formula & space group & case & theory & remark & result \\
\hline
hexagonal yttrium indate (YInO$_{3}$) & P6$_{3}$cm & ruthenium dopant on an indium site, 1 in 6 & TASK & - & net spin magnetisation per cell 3 μ_B; largest local spin magnetic moment μ$_{spin}$ 2.410 μ_B \\
LuF3 & Pm-3m & neutral Lu vacancy, 32-atom cell & N12 & - & net spin magnetisation per cell 3 μ_B; largest local spin magnetic moment μ$_{spin}$ 0.450 μ_B \\
trigonal IrNiKCl$_{6}$ & P312 & neutral copper interstitial, 27-atom cell & PBEsol & - & net spin magnetisation per cell 5 μ_B; largest local spin magnetic moment μ$_{spin}$ 1.270 μ_B \\
trirutile Bi$_{2}$MgO$_{6}$ & - & lithium dopant on a bismuth site, 1 in 8 & PBEsol & doubtful: the cell isn't fully relaxed & net spin magnetisation per cell 0.000 μ_B; largest local spin magnetic moment μ$_{spin}$ 0.003 μ_B \\
monoclinic Al$_{4}$Ga$_{3}$P$_{6}$As & Cm & neutral gallium monovacancy (site 1 of 3), 28-atom cell & LDA & doubtful: the moment doesn't fit the electron count, so bands are partly filled on this k-mesh & net spin magnetisation per cell 0.772 μ_B; largest local spin magnetic moment μ$_{spin}$ 0.104 μ_B \\
Ga2Se2Te & I41md & Hg substituting for Ga, 1 in 16 & PBEsol & doubtful & net spin magnetisation per cell 0.189 μ_B; largest local spin magnetic moment μ$_{spin}$ 0.032 μ_B \\
Ba4SbBiO & I4mm & Te substituting for Sb, 1 in 5 & LDA & doubtful & net spin magnetisation per cell 0.005 μ_B; largest local spin magnetic moment μ$_{spin}$ 0.000 μ_B \\
brownmillerite-type C2A & - & cobalt dopant on a calcium site, 1 in 8 & TASK & - & net spin magnetisation per cell 2.999 μ_B; largest local spin magnetic moment μ$_{spin}$ 2.715 μ_B \\
stannite Cu2HgSiTe4 & I-42m & Bi substituting for Hg, 1 in 5 & LDA & doubtful & net spin magnetisation per cell 0.458 μ_B; largest local spin magnetic moment μ$_{spin}$ 0.159 μ_B \\
In5GaTeSe5 & P3m1 & Ge substituting for Ga, 1 in 4 & r²SCAN+D3(BJ) & doubtful: the moment doesn't fit the electron count, so bands are partly filled on this k-mesh & net spin magnetisation per cell 0.556 μ_B; largest local spin magnetic moment μ$_{spin}$ 0.111 μ_B \\
monoclinic zirconium(IV) iodide (ZrI$_{4}$) & C2/c & neutral iodine monovacancy (site 3 of 4), 40-atom cell & rVV10 & - & net spin magnetisation per cell 1 μ_B; largest local spin magnetic moment μ$_{spin}$ 0.311 μ_B \\
monoclinic CoP$_{2}$O$_{7}$ & C2 & nitrogen dopant on an oxygen site (site 1 of 4), 1 in 21 & GAM & doubtful: the moment doesn't fit the electron count, so bands are partly filled on this k-mesh & net spin magnetisation per cell 10.94 μ_B; largest local spin magnetic moment μ$_{spin}$ 2.547 μ_B \\
orthorhombic NiPtCoMn & Pmmm & aluminum dopant on a platinum site, 1 in 8 & r2SCAN & doubtful: two programs disagree under PBEsol & net spin magnetisation per cell 53.17 μ_B \\
anatase titanium(IV) oxide & I4$_{1}$/amd & arsenic dopant on an oxygen site, 1 in 20 & r²SCAN+rVV10 & - & net spin magnetisation per cell 1 μ_B; largest local spin magnetic moment μ$_{spin}$ 0.402 μ_B \\
MgCd2HgS4 & P3m1 & neutral Mg vacancy, 32-atom cell & LDA & doubtful: the moment doesn't fit the electron count, so bands are partly filled on this k-mesh & net spin magnetisation per cell 1.434 μ_B; largest local spin magnetic moment μ$_{spin}$ 0.291 μ_B \\
AgCl & R3m & Se substituting for Cl (site 2 of 4), 1 in 16 & r2SCAN & doubtful: the moment doesn't fit the electron count, so bands are partly filled on this k-mesh & net spin magnetisation per cell 0.778 μ_B; largest local spin magnetic moment μ$_{spin}$ 0.242 μ_B \\
monoclinic NaGeSbO$_{5}$ & C2/c & nitrogen dopant on an oxygen site (site 2 of 3), 1 in 20 & PBEsol+D3 & - & net spin magnetisation per cell 1 μ_B; largest local spin magnetic moment μ$_{spin}$ 0.753 μ_B \\
rhombohedral Ni$_{2}$LiIO$_{6}$ & R3 & neutral iodine monovacancy, 40-atom cell & LDA+U & doubtful: the run may have ended in a false, metastable or unconverged electronic or spin state & net spin magnetisation per cell 2.999 μ_B \\
Cs2MnCl4 & C2/m & Au substituting for Mn, 1 in 4 & PBEsol & - & net spin magnetisation per cell 4.001 μ_B; largest local spin magnetic moment μ$_{spin}$ 4.339 μ_B \\
tetragonal cadmium indium oxide (CdIn$_{2}$O$_{4}$) & I4$_{1}$/amd & silver dopant on a cadmium site, 1 in 4 & TASK & - & net spin magnetisation per cell 1 μ_B; largest local spin magnetic moment μ$_{spin}$ 0.370 μ_B \\
rhombohedral Al$_{5}$GaInP$_{7}$ & R3m & neutral phosphorus monovacancy (site 5 of 7), 42-atom cell & PBEsol+D3(BJ) & doubtful: the moment doesn't fit the electron count, so bands are partly filled on this k-mesh & net spin magnetisation per cell 0.859 μ_B; largest local spin magnetic moment μ$_{spin}$ 0.207 μ_B \\
Ca3CuRhO6 & C2/c & neutral O interstitial, 44-atom cell & PBEsol & doubtful: the moment doesn't fit the electron count, so bands are partly filled on this k-mesh & net spin magnetisation per cell 1.693 μ_B; largest local spin magnetic moment μ$_{spin}$ 0.483 μ_B \\
tetragonal HfMnAs$_{2}$O$_{8}$ & I$\bar{4}$m2 & neutral arsenic monovacancy (site 1 of 2), 36-atom cell & r2SCAN & not the ground state & net spin magnetisation per cell 10 μ_B; largest local spin magnetic moment μ$_{spin}$ 4.095 μ_B \\
monoclinic NbTaAl$_{2}$O$_{8}$ & Cm & neutral aluminum monovacancy (site 1 of 2), 36-atom cell & MS0 & - & net spin magnetisation per cell 3 μ_B; largest local spin magnetic moment μ$_{spin}$ 0.684 μ_B \\